Simulation summary

r2SCAN-D4//ωB97X-D3(BJ) run on homolytic cleavage of the Mg–Br bond in gaseous MgBr (remark: not checked against measurements) finished: bond strength (BDE, 0 K) = 2.96 eV
B2GP-PLYP-D3(BJ)//ωB97X-D3(BJ) run on gas-phase ion-pair formation e⁻ + AsPhCl2 → AsPhCl⁺ + Cl⁻ + e⁻ (remark: not checked against measurements) finished: 0 K thermochemical limit for the reaction = 7.11 eV
GGA-PBEsol run on Cu (Fm-3m, no. 225), substitutional Ge (Cu site) at the 1/2⟨110⟩ dislocation of edge character, b = 1/2⟨110⟩, line direction ⟨112⟩, slip plane (111), defect spacing of 8.7 Å along the line (remark: the same calculation in r2SCAN missed its lab check) finished: Eb to the dislocation, positive if attractive = 0.17 eV
r2SCAN-D4//ωB97X-D3(BJ) run on dissociative electron attachment to gas-phase ZrH2F2 yielding ZrH2F⁻ + F (remark: not checked against measurements; a ground state's spin is unsure) finished: 0 K thermochemical limit for the reaction = 6.07 eV
harmonic transition-state theory on RPBE//rev-vdW-DF2 run on dissociation step *CHNC(CH3)NC → *CH3C(N)NC + *CH on the (111) facet of Ir finished: log10 k_fwd (s⁻¹) at 200 °C = -1.3, log10 k_fwd (s⁻¹) at 300 °C = 1.3, log10 k_fwd (s⁻¹) at 400 °C = 3.1, log10(k_rev/s⁻¹) at 300 °C, per site at unit coverages = 2.0
rev-vdW-DF2 run on dissociation of adsorbed SiH3SiH2 to adsorbed SiH3 and SiH2 on Sc/Si-terminated ScSi(010) (c < a < b setting) (remark: not checked against measurements; the program warned about an electronic state) finished: ΔE_rxn (species adsorbed separately) = -0.04 eV
RPBE run on Mo1 Si2 (I4/mmm, no. 139), Hf(Si) defect (remark: not checked against measurements) finished: formation energy relative to the most stable Hf site in the extreme Mo-rich limit, where a native defect has zero formation energy = 0.00 eV, formation energy relative to the most stable Hf site in the extreme Si-rich limit, where a native defect has zero formation energy = 5.21 eV, E_f − E_f,min for Hf sites at mid-range chemical potentials = 1.19 eV
HSE06+rVV10 on r2SCAN+rVV10 geometries run on one Ti atom on free-standing single-layer 1H-MoS2 with 2 S vacancies at nearest separation across the two faces, at +2% (tensile) biaxial strain (remark: the same calculation in r2SCAN+rVV10 missed its lab check) finished: binding energy at the most stable site, relative to the free atom (positive = bound) = 5.15 eV, energy of the transition state for crossing the sheet, with the free atom as zero = -2.45 eV, energy change from an adatom on the pristine sheet to the most stable site = -2.60 eV, energy change from an adatom on the pristine sheet to the transition state for crossing the sheet = 0.10 eV